When AgHg2PO4 [No. 55] is calculated with r2SCAN, the minimum P–O interatomic distance is 1.54 Å, the minimum Hg–O interatomic distance is 2.26 Å and the minimum Ag–O interatomic distance is 2.30 Å.
When Rb2CeTeO6 [No. 225] is calculated with r2SCAN, the minimum Te–O interatomic distance is 1.95 Å, the minimum Ce–O interatomic distance is 2.26 Å and the minimum Rb–O interatomic distance is 2.98 Å.
We ran r2SCAN on Ba2PaIrO6 [Fm-3m] and found that its minimum Ir–O interatomic distance is 2.05 Å, its minimum Pa–O interatomic distance is 2.16 Å and its minimum Ba–O interatomic distance is 2.98 Å.
We ran r2SCAN on YPdB4 [I4/mmm] and found that its B–B nearest-neighbor distance is 1.67 Å, its minimum Pd–B interatomic distance is 2.21 Å and its minimum Y–B interatomic distance is 2.83 Å.